Computed values

## monoclinic ZrO2 [P21/c], Cl on O's site next to Ta on Zr's site, charge -1, spin 1/2, on the O site with 3 Zr at a mean 2.09 Å, about C1 symmetry, nucleus: Zr with 6 O at 2.03 to 2.26 Å and 1 Cl at 2.60 Å, 3.64 Å from the atom with the most spin
r²SCAN on HSE06 geometries results
remark: not checked against measurements; this charge is never the stable one; the sign means little, as η is near 1
quadrupole coupling eQVzz/h of ⁹¹Zr: 35.8 MHz